Formula & Space group & Theory & Result \\
\hline
ScZrPdAu & F$\bar{4}$3m & r2SCAN & electrons per atom (filled shells, Au 5d) 9.5; band centre from the Fermi level (filled shells, Au 5d) -5.53 eV \\
Mn$_2$TiSe$_6$ & C2/m & r2SCAN+rVV10 & electrons per atom (filled shells, Mn 3d) 5.3; band centre from the Fermi level (filled shells, Mn 3d) -3.85 eV; electrons per atom (filled shells, Ti 3d) 2.6; band centre from the Fermi level (filled shells, Ti 3d) -3.15 eV; electrons per atom (filled shells, Se 4p) 4.5; band centre from the Fermi level (filled shells, Se 4p) -3.31 eV \\
Sr5Sn3F & I4/mcm & r2SCAN & electrons per atom (filled shells, Sn 5s) 1.7; band centre from the Fermi level (filled shells, Sn 5s) -6.52 eV; electrons per atom (filled shells, Sn 5p) 4.0; band centre from the Fermi level (filled shells, Sn 5p) -1.09 eV; electrons per atom (filled shells, F 2p) 5.8; band centre from the Fermi level (filled shells, F 2p) -6.96 eV \\
CaGa$_2$Al$_6$ & P4/mmm & r2SCAN & electrons per atom (filled shells, Ga 4s) 1.1; band centre from the Fermi level (filled shells, Ga 4s) -6.85 eV; electrons per atom (filled shells, Ga 4p) 2.6; band centre from the Fermi level (filled shells, Ga 4p) -3.22 eV; electrons per atom (filled shells, Al 3p) 2.1; band centre from the Fermi level (filled shells, Al 3p) -4.30 eV \\